Computed values

r²SCAN run on Ti3Pt4 (I4/mmm), uniaxially strained by -0.8% along [100] finished: near-Fermi-level density of states (DOS, window half-width ≈ 0.2 eV) = 0.710 states/eV per atom, E_strain = 0.273 meV atom⁻¹, uniaxial stress (+ tensile, − compressive) = -0.652 GPa
optPBE-vdW run on NbAgCu4 (F-43m) finished: mean atomic volume = 13.9 Å³ per atom
B1WC run on CaGeP2O8 (C2/m) finished: calculated smallest direct gap = 6.094 eV
r²SCAN run on SiGeC3 (Cm) finished: mean atomic volume = 10.4 Å³ per atom
GGA-PBEsol run on MgHgZnSe3 (P3m1), -2% (11-20) biaxial strain finished: E_strain = 5.218 meV atom⁻¹, average in-plane normal stress (+ tensile, − compressive) = -1.605 GPa
r²SCAN run on Sc2AgCu (Cmcm) finished: intrinsic resistivity at 300 K = 26.5 μΩ·cm
mBEEF run on Pb2CdS2Se (Cm), +3% biaxial strain in the (001) plane finished: calculated smallest direct gap = 1.643 eV
GGA-PBEsol run on Mg4Zn2GeO8 (I4/mmm) finished: G_H = 89.99 GPa, VRH-averaged elastic modulus E = 224.9 GPa, frequency of the highest optical mode at Γ in the computed cell = 595.2 1/cm, mixing energy relative to Mg6GeO8 and Zn6GeO8 in the Fm-3m structure = -5.648 meV atom⁻¹, Poisson's ratio (Voigt–Reuss–Hill average) = 0.250, speed of sound (longitudinal, polycrystalline) = 7.549 km/s
DFT-LDA run on LaNi2Al3 (P6/mmm) finished: near-Fermi-level density of states (DOS, window half-width ≈ 0.2 eV) = 0.640 states/eV per atom
r2SCAN+SOC run on Zr2InMg (P4/mmm) finished: mean atomic volume = 22.2 Å³ per atom
HSE run on YCdGa (P63mc), at 4 GPa finished: near-Fermi-level density of states (DOS, window half-width ≈ 0.2 eV) = 0.113 states/eV per atom
optPBE-vdW run on Ti2AlSiGe (Imm2) finished: calculated energy gap = 0.00 eV